{"compound": "low-cristobalite SiO₂(101) (single-silanol coverage: 4.9 nm⁻²)", "system": "band of the symmetric Si-O stretch of O bonded to two Si (mixed with the Si-C stretch of CH2 bonded to C and Si; skeletal bend at Si bonded to C and three O; one mode per cell) at the reacting site after the step O-H* + Si(nPr)(OMe)3 → O-Si(nPr)(OMe)2* + MeOH, 1.6 nm² per periodic cell", "method": "PBEsol", "remark": "such values missed their lab check in r2SCAN+rVV10; the product may have lower forms; less sure, as it couples to atoms that were held", "vibrational frequency in the harmonic approximation [cm^-1]": 737}
{"compound": "monoclinic HfO2", "space_group": "P21/c", "system": "Ca on Hf's site next to a vacancy of O, on the O site with 3 Hf neighbours at a mean 2.08 Å, net spin 0 μB at charge 0 and 1 μB at charge -1, in a metastable form at charge -1", "method": "HSE06 + one-dimensional multiphonon theory", "remark": "such values missed their lab check badly, and real capture can be far faster", "electron-capture cross section of the 0 charge state at room temperature, direct multiphonon process [cm²]": 1e-14, "electron-capture cross section of the 0 charge state at 150 K, direct multiphonon process [cm²]": 1.7e-14, "electron-capture cross section of the 0 charge state at 450 K, direct multiphonon process [cm²]": 7.3e-15, "direct multiphonon electron capture coefficient at room temperature for the defect in charge state 0 [cm³/s]": 9.7e-08, "E_a of the electron capture cross section around 300 K, defect initially in charge state 0 [eV]": -0.02}